DFT results

Within HSE06 defect energies in mass action, a 4H-SiC crystal grown in hydrogen (10^−1 bar, 1400 °C, anion share 1) with Al incorporated at 10^17.58 cm⁻³ and then heat-treated at 1400 °C (remark: hydrogen from H2 or its compound with the anion, whichever gives it the lower chemical potential) is found to have a log10 of the holes per cm³ of 16.77 and a supersaturation of -0.953 eV.